Calculated properties

In experiments on unstrained CuAlSe2 (chalcopyrite, I-42d), the band gap is 2.7 eV (direct).
Q: What does HSE give for chalcopyrite copper aluminum diselenide (+3% biaxial strain parallel to (100))?
A: The calculated lowest direct band-gap energy E_dir is 2.186 eV, the reciprocal of the direction-averaged inverse hole effective mass is 0.446 m₀, the E_strain is 9.559 meV/atom and the mean in-plane stress (negative in compression) is 2.354 GPa.

Task: estimate the r²SCAN result for L12 Pd3Ti (+2.4% biaxial strain parallel to (111)).
Answer: softest optical mode frequency at q = 0 (negative if unstable) 108.2 cm-1

Q: What does PET-OMat-S (machine-learned potential) give for Al7N2P5 (I-4m2)?
A: The Voigt–Reuss–Hill shear modulus is 56.43 GPa, the Hill-averaged Young's modulus is 142.5 GPa, the single-crystal elastic constant C11 is 191.7 GPa, the single-crystal elastic constant C12 is 45.20 GPa, the single-crystal elastic constant C13 is 74.83 GPa and the single-crystal elastic constant C33 is 133.5 GPa.

Q: What does GGA-PBEsol give for Hf2Sn (I4/mmm)?
A: The Fermi velocity averaged over the Fermi surface is 3.368 10⁵ m/s, the Voigt–Reuss–Hill shear modulus is 48.60 GPa, the Hill-averaged Young's modulus is 128.6 GPa, the single-crystal elastic constant C11 is 152.3 GPa, the single-crystal elastic constant C12 is 131.6 GPa and the single-crystal elastic constant C13 is 83.02 GPa.

Task: estimate the r²SCAN result for Fe2TeSeS2 (Pm) (+3% biaxial strain parallel to (100)).
Answer: E_strain 22.82 meV/atom and mean in-plane stress (negative in compression) 7.253 GPa

Q: What does r2SCAN+D3(BJ) give for NiTeBr (C2/m)?
A: The formation energy per atom is -0.40 eV/atom.

Q: What does PBEsol+D3 give for La2MgSiSe6 (R-3)?
A: The formation energy per atom is -1.31 eV/atom.

Measurements on Al8Fe4Gd (I4/mmm) find a = 8.75, c = 5.01 Å (ThMn12 type, X-ray diffraction).
Task: estimate the PBE+U result for Al8Fe4Gd (I4/mmm).
Answer: lattice parameter a 8.725 Å and c-axis length 5.031 Å

Task: estimate the GGA-PBEsol result for ZnFe5 (P4/mmm) (remark: doubtful).
Answer: theoretical density 8.430 g/cm^3, mean nearest-neighbour (NN) spacing 2.426 Å, c-axis length 8.450 Å and ⟨d⟩ from the Zn site to its 14 NNs 2.652 Å

Task: estimate the GGA-PBEsol result for Pt3Pd9Hf2Sc2 (I4/mmm).
Answer: cell volume per atom 15.4 A^3/atom

Task: estimate the GGA-PBEsol result for Nb6Ti7Li2O30 (P3) (remark: doubtful).
Answer: reciprocal of the direction-averaged inverse hole effective mass 3.346 m₀

Task: estimate the GGA-PBEsol result for Sr2TcO4 (I4/mmm).
Answer: calculated E_gap 0.00 eV